Computed values

Within r2SCAN+rVV10, the reaction RuO4 → RuO3* + O* at a full inhibitor layer of hexanethiol (bound by HexSH → C6H13S* + ½ H2; 5.7 per nm²) on bare Ru(0001) (1.57 nm² cell) (remark: other bonds change too; the inhibitors move aside, over an unknown barrier) is found to have a Bader partial charge on the reacting O atom in the transition-state structure of -0.92 e.

An O atom (bonded to 2 Ga and 1 Zn at 1.80 to 1.92 Å) in amorphous form of InGaZnO4 (quenched structure 1, no defects) was studied in r2SCAN with semicore states (remark: such values missed their lab check; a learned potential made the glass), where its C_Q(¹⁷O) equals 3.75 MHz.

the second transition state in the aqueous cleavage of the Si-Ge bond of Si(OSiH3)(GeH3)2-GeH3 (a cluster model of SiGe under its native oxide) by water (3 further explicit waters, in pure water, direct path with no adduct; at this point: 2 H transfers) was studied in ωB97M-V/SMD//B3LYP-D4, where its IAO-derived charge of the silicon center equals 1.11 e and its intrinsic atomic orbital (IAO) charge of the departing germanium equals -0.12 e.

The reaction [C4H12NSi]* + Ru(tmm)(CO)3 → [C4H12NSi]Ru(tmm)(CO)2* + CO (Ru(tmm)(CO)3 = tricarbonyl(trimethylenemethane)ruthenium) at a full inhibitor layer of bis(dimethylamino)dimethylsilane (bound by SiMe2(NMe2)2 + H* → SiC4H12N* + C2H7N; 2.0 per nm²), less one molecule per cell, on OH-terminated amorphous TiO2 (4.1 OH nm⁻²) (cell footprint 1.46 nm²) was studied in ωB97M-V//r2SCAN+rVV10 (remark: not checked against measurements; one patch of a glass that a learned potential made), where its ΔE_rxn (separated reactants → adsorbed products) equals 0.67 eV and its ΔE, separated reactants → separated products equals 0.95 eV.

Within rev-vdW-DF2, Ir(MeCp)(cod) adsorbed on Ir(211) precovered with 7.7 O per nm² (1.82 nm² cell, cod: 1,5-cyclooctadiene) (remark: an adsorbed state may be short-lived) is found to have a q_Bader(ads) of 0.73 e, a work function change upon adsorption, ΔΦ of -1.78 eV and a highest harmonic vibrational frequency of the adsorbate of 3135 cm-1.

C in bcc Nb (lattice diffusion) was studied in GGA-PBEsol (remark: the same calculation in r2SCAN missed its lab check), where its Arrhenius activation energy for diffusion, including any point-defect formation term equals 1.44 eV.

Within RPBE, the asymmetric 52.2° grain boundary (3 -4 0)/(2 -11 10) (Σ75) in CsCl-type RuAl (remark: not checked against measurements) is found to have an excess energy of the grain boundary per unit area of 1.5 J/m^2.

A C atom (in C4H8O; bonded to 3 H and C) of reacted butanal (inserted into a surface Si-Si bond) on Si(100)-(2×1), with one OH and one H on each dimer, and every OH on the same side of the row (coverage 0.85 per nm²) was studied in r2SCAN on r2SCAN+rVV10 geometries (remark: other products may be lower), where its C Bader charge (ground state) equals 0.08 e, its Q_Bader of C (final state, incl. core-hole charge) equals -1.11 e and its increase in the adsorbate's Bader electron population with the core hole (an overestimate of the charge transfer) equals 0.13.

Within r²SCAN, interstitial oxygen in amorphous indium gallium oxide (In:Ga = 2:1) (at a site where it rests at charge 0 as a peroxide ion, with O bonded to Ga at 2.03 Å, In at 2.17 Å, In at 2.58 Å, and O bonded to Ga at 2.13 Å, In at 2.23 Å) (remark: a learned potential made the glass; not checked against measurements, and a related check on crystals missed; a single hole may be bound too weakly; one site in one model) is found to have a U_eff of -1.05 eV.

Within r²SCAN, the Σ33 (225)[1-10] symmetric tilt grain boundary in rock-salt MgO is found to have a shortest Mg-Mg distance of 2.71 Å, a shortest Mg–O separation of 1.82 Å and a shortest O-O distance of 2.75 Å.

Within r²SCAN, an O atom (bonded to 3 Ga; 3.83 Å from the defect) at an O vacancy holding two H (charge +2; as one H on metal and a hydroxyl; the missing O was bonded to 4 Ga; nearest metals Ga at 1.8 Å, Ga at 2.1 Å, Ga at 2.2 Å, Ga at 2.4 Å and Ga at 3.3 Å) in amorphous Ga2O3 (remark: not checked against measurements; a learned potential made the glass; without the cell's charged background, about 0.2 eV higher per unit of positive charge; with the core hole its sign may differ) is found to have an initial-state O 1s binding energy relative to the average for oxygen in the defect-free film of 0.24 eV and an initial-state O 1s core-level shift (CLS) from the same atom's binding energy in the pristine structure of 0.16 eV.

TaNF2/ε-TaN(10-11) (N-terminated surface) was studied in rev-vdW-DF2, where its q_Bader(ads) equals -0.54 e, its adsorption-induced work function change at a coverage of one adsorbate per 1.12 nm² equals 0.51 eV and its highest harmonic vibrational frequency of the adsorbate equals 685 cm-1.

Within transition-state theory on r2SCAN+rVV10, the reaction AlCH3(g) + NH2* → NH(AlH(CH3))* (insertion in a surface bond) at a surface Ga atom on H-terminated GaN(0001) apart from the reaction site (fractional H surface coverage 0.75, Ga-H at a neighbouring site, slab supercell with 1.05 nm² surface area per side) (remark: not checked against measurements; a higher saddle may lie on the way; the surface rearranged as it relaxed) is found to have a log10 of the rate constant in s⁻¹ from the adsorbed state at 700 °C of 3.4, a log10 of the rate constant in s⁻¹ from the adsorbed state at 900 °C of 5.1 and a log10 of the rate constant in s⁻¹ from the adsorbed state at 1100 °C of 6.2.

Within ωB97X-D3(BJ), AlF3 + SiH2 → Al(SiH2F)F2 (insertion, gas phase) is found to have a Hirshfeld atomic charge q(Al) in the product of 0.63 e and a Hirshfeld atomic charge q(Si) in the product of 0.29 e.

A Ga atom (bonded to 5 O at 1.89 to 2.03 Å; 0.2 Å into the amorphous InGa3Zn2O8 from the interface) in a stack of amorphous InGa3Zn2O8 capped with amorphous HfO2 was studied in HSE06 ΔSCF (remark: atoms' shifts narrowly missed their lab check; one small model of the interface), where its Ga 2p core-electron binding energy shift (ΔCEBE), with the a-InGa3Zn2O8 interior average set to zero equals -0.04 eV.

a ferroelectric Pca2_1 Hf0.5Zr0.5O2(001) film sandwiched between N-terminated VN(111) electrodes under short-circuit conditions (8 cation planes thick, ordered alloy, rock-salt VN strained to fit the film, abrupt single-domain model, polarization counted from cubic fluorite, at the interface that the polarization points toward) was studied in r2SCAN+rVV10 (remark: not checked against measurements; an electrode reconstructed; the film reconstructed here), where its areal number density of film Zr to electrode N contacts equals 8.8 per nm², its min. contact length (film Zr to electrode N) equals 2.21 Å, its avg. contact length, film Zr to electrode N equals 2.46 Å, its areal number density of film Zr to electrode V contacts equals 10.1 per nm², its min. contact length (film Zr to electrode V) equals 2.87 Å and its interatomic distance averaged over Zr(film)···V(electrode) contacts equals 3.29 Å.